Within r²SCAN, K on In's site in InAl3P4 (P-43m) (an ordered alloy) (remark: this charge state isn't settled) is found to have a Q_Bader(K), q = +1 of 0.75 e.
A K-for-Al substitution in Al8SbAs7 (#216) (ordered alloy, 16e Wyckoff site, 4-fold As coordination, average bond length 2.48 Å) was studied in r²SCAN, where its Q_Bader(K), q = 0 equals 0.74 e and its Q_Bader(K), q = -2 equals 0.73 e.